Calculated properties

Task: estimate the TPSS result for CsK5S6 (space group Amm2) (remark: doubtful).
Answer: hole eff. mass (directional harmonic avg.) 2.884 m₀

Task: estimate the r2SCAN result for BaLa2Se3 (10-10) (space group P-3m1) (slab thickness = 15.0 Å).
Answer: density of states within about 0.2 eV of the Fermi energy 0.587 states/eV per atom

Task: estimate the HSE06 result for Cr substituting for Ti in BaTiO3 (space group Amm2) (1 in 8) (remark: doubtful).
Answer: calculated widest band gap in the vicinity of the Fermi level 2.539 eV
Experiment gives undoped BaTiO3 (tetragonal, P4mm) a band gap of 3.26 eV (298 K).

Q: What does WC give for the (11-20) surface of PdZnF6 (space group R-3) (7.5 Å film)?
A: The ionization potential (IP) is 8.42 eV.

Q: What does PBEsol give for the (110) surface of Hf2FeCu (space group P4/mmm) (8.8 Å film)?
A: The density of states within about 0.2 eV of the Fermi energy is 0.795 states/eV per atom and the max. atomic spin moment m_s is 0.000 Bohr magnetons.

Task: estimate the PBEsol result for CrCsSe2 (11-20) (space group R-3m) (slab thickness = 3.9 Å).
Answer: E_vac − E_F 3.19 eV

Q: What does HSE06 give for substitutional tellurium on the chlorine site (next to 1 Mn) in Cl4Fr2Mn (space group I4/mmm) (sublattice concentration 1/16)?
A: The lattice parameter a is 5.268 angstrom, the c-axis lattice parameter is 17.59 angstrom, the avg. dopant–NN distance is 2.806 angstrom and the ΔV_atom/V_atom is 3.280 %.

Q: What does r2SCAN+rVV10 give for Co2MoSi3Ti3 (space group Amm2)?
A: The density of states within about 0.4 eV of the Fermi energy is 0.524 states/eV per atom.

Task: estimate the HSE06 result for MoTa3 (space group Pmma) (remark: doubtful: it includes the strain energy of another functional's geometry).
Answer: ΔH_f -0.12 eV per atom

Q: What does HSE06 give for Cr substituting for Mg (site 1 of 2) in Mg3V2O8 (space group Cmce) (1 in 6)?
A: The calculated widest band gap in the vicinity of the Fermi level is 2.583 eV, the calculated E_LUMO − E_HOMO is 0.108 eV and the total spin magnetic moment of the cell is 4 Bohr magnetons.
Measurements on undoped Mg3V2O8 (Cmce) find an optical gap of 3.85 eV (fundamental absorption boundary, optical absorption).

Q: What does r2SCAN+rVV10 give for a neutral oxygen self-interstitial in Ca3MnNiO6 (space group R-3c) (periodic cell with 44 atoms) (remark: not the ground state)?
A: The total spin magnetic moment of the cell is 20 Bohr magnetons and the max. atomic spin moment m_s is 2.555 Bohr magnetons.

Q: What does r2SCAN give for an atomically thin sheet of BrO2U?
A: The EA is 5.76 eV.

Q: What does r2SCAN+D3(BJ) give for an atomically thin sheet of MoSeTe (space group Pnnm) (1L)?
A: The ionization potential (IP) is 5.18 eV.

Q: What does r2SCAN+D3(BJ)-ATM give for In substituting for Zn in a sheet of SnZnS2 (1 in 8)?
A: The total spin magnetic moment of the cell is 1 Bohr magnetons and the max. atomic spin moment m_s is 0.134 Bohr magnetons.

Q: What does BEEF-vdW give for substitutional magnesium on the zinc site (next to 4 Sc, 3 Zn and 4 Zr) in Sc2Zn2Zr3 (space group R3m) (sublattice concentration 1/8) (remark: doubtful: the average over energy may be far from the value at the Fermi level itself, and can even change the other way)?
A: The density of states within about 0.4 eV of the Fermi energy is 0.804 states/eV per atom.

Task: estimate the rVV10 result for MgPd2Zr (110) (space group Fm-3m) (slab thickness = 9.2 Å).
Answer: E_vac − E_F 4.12 eV

Task: estimate the AM05 result for O8TiV3 (space group C222).
Answer: density of states within about 0.4 eV of the Fermi energy 0.554 states/eV per atom, spin polarization near the Fermi level 88.34 % and max. atomic spin moment m_s 1.009 Bohr magnetons

Task: estimate the PBEsol result for SiTaV (001) (space group Pnma) (slab thickness = 11.8 Å).
Answer: E_vac − E_F 4.50 eV

Task: estimate the r2SCAN result for simple cubic Po (311) (slab thickness = 7.0 Å).
Answer: surface energy per unit area 0.28 J m-2

Q: What does PBEsol give for Ba2CaF6 (space group Immm)?
A: The Debye temperature Θ_D from the average sound velocity is 298.8 K.

Q: What does PBEsol give for MgCu2SbS4 (space group I-42m)?
A: The density of states within about 0.4 eV of the Fermi energy is 0.318 states/eV per atom.

Task: estimate the PBEsol result for TiVZn4 (101) (space group P4/mmm) (slab thickness = 10.6 Å).
Answer: surface energy per unit area 1.92 J m-2

Task: estimate the r2SCAN result for O7PV3 (11-20) (space group R3m) (slab thickness = 4.0 Å).
Answer: EA 3.53 eV

Task: estimate the LDA result for a neutral gallium vacancy (site 3 of 6) in AlGa6N7 (space group Cm) (28-atom cell, μ_i = μ_i(pure element)) (remark: doubtful: it includes the strain energy of another functional's geometry).
Answer: E_form 7.74 eV

Q: What does BEEF-vdW give for Mn2Se3V (space group Pm)?
A: The max. atomic spin moment m_s is 3.455 Bohr magnetons.

Q: What does EAM (force field) give for Fe4NiPt3 (space group I4/mmm)?
A: The G_H is 49.47 GPa, the Young's modulus (Voigt–Reuss–Hill average) is 136.4 GPa, the Γ-point frequency of the computational cell's topmost phonon branch is 248.2 cm⁻¹, the ΔE_mix vs. P4/mmm FePt and P4/mmm FeNi is -5.269 meV per atom, the Poisson's ratio ν_H in the Hill approximation is 0.379 and the v_L (polycrystal) is 4.160 km/s.

Q: What does PBEsol give for a neutral iodine-on-magnesium antisite defect (site 1 of 2) in AgIMg2O6 (space group R3) (periodic cell with 40 atoms)?
A: The total spin magnetic moment of the cell is 1 Bohr magnetons and the max. atomic spin moment m_s is 0.190 Bohr magnetons.

Q: What does r2SCAN give for C6Nb3Ta2Ti3 (space group Pm)?
A: The average distance d_avg from Ti to the 5 nearest atoms is 2.179 angstrom and the average distance d_avg from Nb to the 5 nearest atoms is 2.186 angstrom.

Task: estimate the r2SCAN+rVV10 result for a sheet of HfSn2S4Se2 (space group C2/m) (1 layer).
Answer: EA 5.52 eV

Q: What does SOGGA give for the (11-20) surface of Co4NiCu (space group P3m1) (4.9 Å film)?
A: The calculated VBM–CBM gap is 0.00 eV.

Q: What does PET-OMat-S+D3(BJ) (machine-learned potential) give for substitutional bismuth on the germanium site in CaGeO8P2 (space group C2/c) (sublattice concentration 1/4)?
A: The energy of substitution is 2.89 eV.

Task: estimate the MACE-MPA-0 (machine-learned potential) result for substitutional nickel on the cobalt site in Co2NbV (space group P4/mmm) (sublattice concentration 1/16).
Answer: energy of substitution 0.01 eV